[DFT-r2SCAN] Rb2Tl4O7 (P-31m): closest Tl–O contact distance = 2.11 angstrom, closest Rb–O contact distance = 3.09 angstrom